First-principles data

1. WMoS3Se [P3m1], +1.2% uniaxial strain along [0001]: r²SCAN+D3(BJ) V/N 19 Å^3/atom
2. Zn3S2Se [Pmn21]: DFT-LDA V/N 20 Å^3/atom
3. Y4Ag3AuTe2 [Imm2]: DFT (PBEsol) V/N 26 Å^3/atom
4. HfZrCo₂Zn [C2, monoclinic]: PET-OMat-S (machine-learned potential) V/N 16 Å^3/atom